We ran r2SCAN on MgZnAl4As4Te2 in No. 26 and found that its magnetic moment is 0.00 μB per atom.
We ran r2SCAN on BeAlPTe in No. 160 and found that its magnetic moment is 0.00 μB per atom.
When WMo2GaB3 in No. 63 is calculated with r2SCAN, the magnetic moment is 0.00 μB per atom.
When Na2Y2B2TeO10 in No. 14 is calculated with r2SCAN, the magnetic moment is 0.00 μB per atom.
When NaPbLaIr6B7N7Te12 in No. 143 is calculated with r2SCAN+rVV10, the magnetic moment is 0.00 μB per atom.
When BaPb2F6 in No. 139 is calculated with r2SCAN+U, the magnetic moment is 0.00 μB per atom.
When Ag31SbO16N16S8 in No. 1 is calculated with r2SCANh, the magnetic moment is 0.00 μB per atom.
When Ce2O2S in No. 164 is calculated with r2SCAN+rVV10 (remark: the magnetic order is undecided), the magnetic moment is 0.00 μB per atom.
We ran r2SCAN+rVV10 on CuNbMo2S6 in No. 62 and found that its magnetic moment is 0.00 μB per atom.
When KHf2N3 in P-3m1 is calculated with r2SCAN, the magnetic moment is 0.00 μB per atom.
We ran r2SCAN+rVV10 on PZT 75/25 in No. 6 and found that its magnetic moment is 0.00 μB per atom.
We ran r2SCAN on D03 Fe3Co and found that its magnetic moment is 2.43 μB per atom. Experiment gives Fe3Co (phase not stated) a saturation moment per atom of 2.5 μB (approximate peak value of Fe-Co alloys near this composition).
When Lu15CuTi7WO40 in No. 1 is calculated with r2SCANh, the magnetic moment is 0.00 μB per atom.
When Cr3SnC6SbTe2 in No. 156 is calculated with r2SCAN (remark: the magnetic order is undecided), the magnetic moment is 0.18 μB per atom.
We ran r2SCAN+rVV10 on GdAg12Cd5GaSn5Te12Se12 in No. 1 (remark: the magnetic order is undecided) and found that its magnetic moment is 0.15 μB per atom.
When Ce2ZrO6 in No. 164 is calculated with r2SCAN, the magnetic moment is 0.00 μB per atom.
When Na4Ag2MnCl8 in No. 129 is calculated with r2SCAN+rVV10, the magnetic moment is 0.00 μB per atom.
We ran r2SCAN+rVV10 on AuVO4 in No. 11 and found that its magnetic moment is 0.00 μB per atom.
When KLi9Ba17Sc9Si18 in No. 25 is calculated with r2SCAN+rVV10, the magnetic moment is 0.00 μB per atom.
When Gd3NbO7 in No. 63 is calculated with r2SCAN (remark: the magnetic order is undecided), the magnetic moment is 0.00 μB per atom.
When K2VSbSe2S3 in No. 4 is calculated with r2SCAN+rVV10, the magnetic moment is 0.00 μB per atom.
When dinickel germanide in No. 11 is calculated with PBEsol, the magnetic moment is 0.00 μB per atom.
We ran r2SCAN+rVV10 on calcium silicon nitride in No. 122 and found that its magnetic moment is 0.00 μB per atom.
We ran r2SCAN on YFe11Si in Pmma (remark: the magnetic order is undecided) and found that its magnetic moment is 2.20 μB per atom.
We ran r2SCAN+rVV10 on TlO(OH) in No. 31 and found that its magnetic moment is 0.00 μB per atom.
We ran r2SCAN on orthorhombic TiNiSi and found that its magnetic moment is 0.00 μB per atom.
When In4GaAs5 in No. 160 is calculated with r2SCAN+rVV10, the magnetic moment is 0.00 μB per atom.
We ran r2SCAN on Hf3Sn2N2 in P-3m1 and found that its magnetic moment is 0.00 μB per atom.
We ran r2SCAN on LaRu2SnN in Cmcm and found that its magnetic moment is 0.00 μB per atom.
We ran r2SCAN+rVV10 on CuTe2O4I in No. 29 and found that its magnetic moment is 0.00 μB per atom.
We ran r2SCAN on Ba2RuO6 in No. 225 and found that its magnetic moment is 0.00 μB per atom.
We ran r2SCAN on Ti4Ta3GaAlC6 in No. 10 and found that its magnetic moment is 0.00 μB per atom.